First-principles data

With DFT (PBE), we obtain for hexagonal PbS2Ta [P63/mmc, No. 194] (remark: doubtful) a density of states within about 0.2 eV of the Fermi level of 0.386 states/eV per atom.